DFT results

compound	space group	case	method	remark	result
Ga8N3As4Sb	P3m1, No. 156	-	HSE06	-	heat of formation -0.06 eV/atom
BPSe4(100) slab	I-4, No. 82	5.6 Å film	TM	-	valence band maximum below the vacuum level 5.66 eV
CaScZn4	F-43m, No. 216	zirconium replacing scandium, 1 in 4	HSE06	-	substitutional energy 0.67 eV
Mg8Pt2Ni(110) slab	C2/m, No. 12	4.3 Å film	PBEsol	-	density of states within about 0.2 eV of the Fermi energy 0.535 states/eV per atom
Ir7Rh3	P-1	Pt substituting for Rh (next to 12 Ir), 1 in 9	r2SCAN+SOC	doubtful: it includes the strain energy of another functional's geometry	substitutional energy 0.44 eV
Ga2S2Te	R-3m, No. 166	2D sheet, 1 layer	rVV10	-	heat of formation -0.37 eV/atom
Cs2IrCl4Br2	I4/mmm, No. 139	-	MACE-MPA-0 (machine-learned potential)	-	heat of formation -1.30 eV/atom
BaS3 (barium trisulfide)	Aea2, No. 41	(100) face, 6.8 Å film	HSE06	-	average nearest-neighbor distance ⟨dNN⟩ 2.319 angstrom; film thickness t from the outermost nuclear positions 5.264 angstrom; closest atom–atom distance 2.062 angstrom
Y2Cr2CSi2(100) slab	C2/m, No. 12	8.5 Å film	PBEsol	-	work function 3.71 eV
ZrIr2In(100) slab	I4/mmm, No. 139	4.3 Å film	v2-sregTM	-	work function 4.09 eV
RuCuAl4	P4/mmm	-	r²SCAN	doubtful: the k-mesh, or the interpolation on it, may be too coarse	density of states within about 0.2 eV of the Fermi energy 0.441 states/eV per atom
B3N2P	I-4m2	(100) surface, 6.9 Å film	TASK	-	valence band maximum below the vacuum level 4.32 eV
Zr2NbAg	P4/mmm	-	r2SCAN-L	-	density of states within about 0.2 eV of the Fermi energy 1.055 states/eV per atom; Fermi-surface average of vF 3.299 10⁵ m/s
Ti4CrCN4	R-3m, No. 166	neutral nitrogen vacancy defect (next to 3 Cr and 3 Ti), 40-atom cell	PBEsol+DMFT	-	highest long-lived on-site d-electron moment in the paramagnetic (PM) phase 2.358 μ_B; maximum instantaneous local moment of a d shell 2.713 μ_B
LaScPt2O8	P-1, No. 2	-	PBEsol	doubtful: the cell and its end members may not have kept one structure	mixing energy relative to LaPtO4 and ScPtO4 in the P-1 structure 36.55 meV atom⁻¹
Pd2NiTe6	P-31m, No. 162	-	r²SCAN	-	V/N 24.5 Å³ per atom